Simulation summary

r2SCAN+D3(BJ) predicts that Hf2Sn3Te10 in P-3m1 (-1% biaxial strain in the (0001) plane) has an a-axis length of 4.011 Å, a c of 34.10 Å, a mass per unit volume of 6.953 g cm⁻³, an average nearest-neighbor distance of 2.909 Å, a shortest Sn nearest-neighbour distance of 2.922 Å and a maximum distance from Sn to its first-shell neighbors of 2.927 Å.